Task: estimate the DFT (r2SCAN) result for a Ni dopant on a Co site in orthorhombic cobalt diselenide (1-in-8 replacement).
Answer: N(E) within ~0.4 eV of EF 0.736 states/eV per atom

Q: What does DFT (r2SCAN) give for a Pd dopant on a Ni site (next to 12 Ni) in Al2 Cu3 Ni3 [P3m1, #156] (16.7% Pd doping)?
A: The N(E) within ~0.4 eV of EF is 0.666 states/eV per atom, the DOS spin polarization near EF is -40.32 %, the net spin magnetic moment per cell is 2.639 Bohr magnetons and the largest local magnetic moment (spin contribution) is 0.830 Bohr magnetons.

Task: estimate the hybrid DFT (HSE06) result for Ag5 Cu3 [Pmm2, #25].
Answer: N(E) within ~0.4 eV of EF 0.223 states/eV per atom

Q: What does N12 give for a Pb dopant on a Si site (5-fold site) in Mg5 Si3 [I4/mcm, #140] (8.33% Pb doping)?
A: The N(E) within ~0.4 eV of EF is 0.352 states/eV per atom.